Simulation summary

PET-MAD-S 1.6 (machine-learned potential) predicts that orthorhombic SrMg2Cu [Cmcm] has a V/N of 25.3 Å^3/atom. DFT (r2SCAN) gives YLu [P-6m2] (1 + 1 superlattice) a mass per unit volume of 7.005 g cm⁻³, a ⟨dNN⟩ of 3.479 Å, a lattice constant a of 3.596 Å, a lattice parameter c of 5.584 Å, an avg. distance from Lu to its 12 NNs of 3.538 Å and an avg. distance from Y to its 12 NNs of 3.538 Å.